DFT results

A C atom (bonded to O, and to O and Ga of the surface) of intact adsorbed CO on bare non-crystalline InGaZnO4 (surface coverage 0.86 nm⁻²) was studied in r2SCAN on r2SCAN+rVV10 geometries (remark: one small patch, and a learned potential made the glass; a bond of the surface opens), where its ground-state Bader charge of C equals 1.35 e, its Bader charge on C in the core-hole state, including the charge of the hole equals 0.48 e and its change in adsorbate Bader electron population from the ground state to the core-hole state (overestimates electron transfer) equals 1.07.
the gas-phase abstraction MoOF4 + CH3 → MoOF3 + CH3F was studied in PW6B95-D3(BJ)//ωB97X-D3(BJ) (remark: the same calculation in ωB97M-V missed its lab check on activation energies), where its enthalpy of the doublet transition state relative to the separated reactants at 298 K equals 17.1 kJ/mol.
Within transition-state theory on r2SCAN+rVV10, the reaction OH* + Hacac → acac* + H2O (Hacac = acetylacetone (enol)) on amorphous Ta2O5 with 4.7×10¹⁴ OH/cm² (surface cell area 1.27 nm², p = 10 Pa) (remark: this method missed its lab check on sticking probabilities; one patch of a glass that a learned potential made; the slab has a lower form) is found to have a base-10 logarithm of the per-site net rate in s⁻¹ at 150 °C, assuming no competing reactions of 4.4, a base-10 logarithm of the per-site net rate in s⁻¹ at 250 °C, assuming no competing reactions of 4.4, a base-10 logarithm of the per-site net rate in s⁻¹ at 350 °C, assuming no competing reactions of 4.3 and a base-10 logarithm of the per-site net rate in s⁻¹ at 450 °C, assuming no competing reactions of 4.2.
N on O's site next to interstitial H in α-Al2O3 (R-3c) (charge +1, spin 1/2, about C1 symmetry, nucleus: Al with 5 O at 1.83 to 1.94 Å, 1 N at 1.93 Å and 1 H at 2.06 Å, 1.93 Å from the atom with the most spin) was studied in PBEsol on HSE06 geometries (remark: the isotropic part lacks core polarization), where its ²⁷Al Fermi contact coupling A_iso equals -15.6 MHz and its b(²⁷Al) = (A∥ − A_iso)/2 equals 1.32 MHz.